According to PBEsol on r²SCAN+rVV10 geometries, a shorted FeCAP made of (001)-oriented Pca21 Hf0.5Zr0.5O2 and Mo(110) electrodes (8 cation planes thick, ordered alloy, bcc Mo strained to fit the film, abrupt single-domain model, polarization relative to cubic fluorite, Ta replacing the metal in the top electrode's first plane, P pointing away from the top interface) (remark: not checked against measurements) has an electric field across the film thickness (negative when opposing the polarisation) of 1.0 MV/cm. At the PBEsol on r²SCAN+rVV10 geometries level, a shorted capacitor of polar (Pca21) Hf0.5Zr0.5O2 (001) between Ti-ended TiN(111) electrodes (8 cation planes thick, ordered alloy, rock-salt TiN strained to fit the film, abrupt single-domain model, polarization counted from cubic fluorite, with 1/2 H added for each outermost cation at its top interface, polarized toward the top interface) (remark: not checked against measurements) shows an electric field across the film thickness (negative when opposing the polarisation) of 2.5 MV/cm. At the TASK on r²SCAN+rVV10 geometries level, a shorted FeCAP made of (001)-oriented Pca21 ZrO2 and Ru(0001) electrodes (thickness 8 cation layers, hcp-Ru strained to the film's in-plane lattice, single domain, abrupt interfaces, cubic fluorite as the polarization reference) (remark: not checked against measurements; the electrode is strained by up to 5.5%) shows an electric field across the film thickness (negative when opposing the polarisation) of 3.0 MV/cm.